First-principles data

Calculations on Nb<sub>3</sub>Ag (Pm-3m, No. 221) (on the lattice of W3Ag) with WC yield a density of states N(E) averaged over approximately E<sub>F</sub> ± 0.2 eV of 1.117 states/eV per atom and a ⟨v<sub>F</sub>⟩ of 4.346 10⁵ m/s. With DFT (PBE), we obtain for NaNCO (R3m, No. 160) (+2% biaxial strain in the (0001) plane, other dimensions held) an average electron effective mass of 0.66 m_e.